PBEsol ΔSCF on r2SCAN+rVV10 geometries gives a surface Ir atom (bonded to 9 Ir, and to N of the adsorbate; 0.2 Å above the adsorbate-free surface's top heavy atom; one of 2 alike) beside intact adsorbed Zr(NEtMe)4 on adsorbate-free Ir(111) (coverage 0.63 × 10¹⁴ cm⁻²) (remark: its lab check passed, but had no case like this) a core-level Ir 4f7/2 binding energy (from the Fermi level, calibrated to one measured line) of 60.70 eV and a core-level Ir 4f7/2 binding-energy shift (relative to the substrate's own line) of -0.11 eV.